First-principles data

When the (10-10) surface plane of intermetallic ScNbCoAl3 in P63mc, hexagonal is calculated with r²SCAN, the work function Φ is 3.78 eV.
When the (001) surface plane of KGdRu3GeSi2 in P4/nmm, tetragonal is calculated with r²SCAN, the work function Φ is 2.00 eV.
We ran r²SCAN on the (100) surface plane of intermetallic TaMo4Ga in Cmmm, orthorhombic and found that its work function Φ is 4.64 eV.
We ran r²SCAN on the (011) surface plane of nickel palladium silicide NiPd3Si4 in P21/m, monoclinic (spin-paired calculation) and found that its work function Φ is 4.66 eV.
When the (110) surface of PdCu6Au5 in P4/mmm is calculated with r²SCAN, the work function Φ is 4.90 eV.
When the (10-11) surface plane of hafnium tantalum nitride HfTaN2 in P63/mmc, hexagonal is calculated with r²SCAN, the work function Φ is 3.72 eV.
When the (100) surface plane of sodium strontium niobium oxide Na3SrNb4O12 in Im-3, cubic is calculated with r²SCAN, the work function Φ is 2.29 eV.
When the (10-12) surface plane of lanthanum tin selenide La5Sn3Se in P63/mcm, hexagonal is calculated with LDA, the work function Φ is 2.92 eV.
When the (310) surface of Ti2Pd5 in C2/c is calculated with r²SCAN, the work function Φ is 4.14 eV.
When the (11-1) surface of AlIr2O6 in P21/c is calculated with r²SCAN, the work function Φ is 6.57 eV.
When the (01-18) surface plane of yttrium thorium carbide YTh3C4 in R-3m, rhombohedral is calculated with r²SCAN, the work function Φ is 3.17 eV.
When the (10-12) surface plane of intermetallic TaGa3 in P6/mmm, hexagonal is calculated with r²SCAN, the work function Φ is 4.11 eV.
We ran r²SCAN on the (115) surface of Ca2MgPd13Si2 in P4/mmm and found that its work function Φ is 4.31 eV.
When the (001) surface of Hf3Os2Sn2 in I4/mmm is calculated with r²SCAN, the work function Φ is 4.99 eV.
We ran r²SCAN on the (110) surface plane of rhodium iridium phosphide RhIrP in F-43m, cubic and found that its work function Φ is 4.93 eV.
We ran r²SCAN on the (01-12) surface of Rh3Ge2 in P-3m1 and found that its work function Φ is 4.77 eV.
When the (001) surface of BaIr2As2 in I4/mmm is calculated with r2SCAN+rVV10, the work function Φ is 1.75 eV.
We ran r²SCAN on the (010) surface plane of gallium iridium oxide GaIr2O6 in Cmmm, orthorhombic and found that its work function Φ is 6.68 eV.
When the (101) surface plane of Ba4GeO in Cmcm, orthorhombic is calculated with r²SCAN, the work function Φ is 2.13 eV.
When the (010) surface plane of intermetallic Y2Zn in Pnma, orthorhombic is calculated with r²SCAN, the work function Φ is 3.33 eV.
We ran r²SCAN on the (2-1-12) surface of Ta6CN2 in P-31m and found that its work function Φ is 3.88 eV.
When the (0001) surface plane of Mg3Ta2Mo2Si2N10 in P-3m1, trigonal is calculated with r²SCAN, the work function Φ is 5.30 eV.
We ran r²SCAN on the (22-1) surface plane of nickel platinum silicide Ni2PtSi6 in C2/c, monoclinic (spin-paired calculation) and found that its work function Φ is 4.83 eV.
When the (20-21) surface of NiAs-type PtBi in P63/mmc is calculated with r²SCAN, the work function Φ is 4.43 eV.